DFT results

1. uranium tetraaluminide (UAl₄) (Imma): r²SCAN bulk modulus B0 87 GPa
2. Cs₆MgO₄ (P6₃mc): r2SCAN+rVV10 bulk modulus B0 26 GPa
3. Ta₂V₃Ru (R3̄m): r2SCAN+rVV10 bulk modulus B0 241 GPa
4. Ag₂ZnSiSeS₃ (Cm): r2SCAN+rVV10 bulk modulus B0 69 GPa
5. Sc₈Ti₉WB₃₆ (R3̄m): r²SCAN bulk modulus B0 235 GPa
6. Gd₂Mo₄O₁₅ (P2₁/c): r2SCAN+U bulk modulus B0 45 GPa
7. Sr₃Zr₂O₇ (I4/mmm): r²SCAN bulk modulus B0 140 GPa
8. Ag₂₄CuSb₇O₃₂ (P1): r²SCAN bulk modulus B0 95 GPa
9. Sr₂Zn₃As₂O₂ (I4/mmm): r2SCAN+rVV10 bulk modulus B0 78 GPa
10. YAl₇N₈ (Cm): r²SCAN bulk modulus B0 188 GPa
11. La₂Cu₂In (P4/mbm): r2SCAN+rVV10 bulk modulus B0 64 GPa
12. Ba₈Nb₇VO₂₈ (Cm): r²SCAN bulk modulus B0 50 GPa
13. GaSnO2 (R-3m): r²SCAN bulk modulus B0 147 GPa
14. Ti₈N₅ (C2/m): r²SCAN bulk modulus B0 205 GPa
15. La₃Ge₂Si₂ (Immm): r²SCAN bulk modulus B0 75 GPa
16. Cu₃AsSe₃S (Cm): r²SCAN bulk modulus B0 71 GPa
17. BaIrSi (P2₁3): r²SCAN bulk modulus B0 84 GPa
18. Pd₅Se₄ (P2₁/c): r²SCAN bulk modulus B0 110 GPa
19. Mg₃ZnS₄ (Pmn2₁): r2SCAN+rVV10 bulk modulus B0 65 GPa
20. HfCoIn (Cmcm): r²SCAN bulk modulus B0 100 GPa
21. Sb4Te3 (R-3m): r2SCAN+rVV10 bulk modulus B0 34 GPa
22. Ni₆GeSi (P4/mmm): r²SCAN bulk modulus B0 227 GPa
23. Sc6Sb5Se (C2/m): r2SCAN+rVV10 bulk modulus B0 74 GPa
24. Th₅Si₄ (P4₁2₁2): r²SCAN bulk modulus B0 88 GPa
25. LaRuGa₂ (Pnma): r2SCAN+rVV10 bulk modulus B0 108 GPa
26. murdochite-type Ni₆MnO₈: r²SCAN bulk modulus B0 187 GPa
27. Cu2ScTe3 (C2/m): r²SCAN bulk modulus B0 40 GPa
28. Ba₂GeN (Pnma): r2SCAN+rVV10 bulk modulus B0 39 GPa
29. monoclinic LiYO₂: r²SCAN bulk modulus B0 112 GPa
30. CuInSnS₄ (P4₃22): r2SCAN+rVV10 bulk modulus B0 83 GPa
31. Ru₄Ir₅ (I4/mmm): r²SCAN bulk modulus B0 363 GPa
32. La2Bi4O9 (C2): r²SCAN bulk modulus B0 78 GPa